With LDA, we obtain for Ba3Sr3Ca8 in P-1, No. 2 a density of states within about 0.4 eV of the Fermi energy of 1.402 states/eV per atom.
Calculations on a neutral Nb vacancy (14-fold site) in Nb3Ru4Al in P4/mmm (32-atom cell) with PBEsol yield a density of states within about 0.4 eV of the Fermi energy of 0.628 states/eV per atom.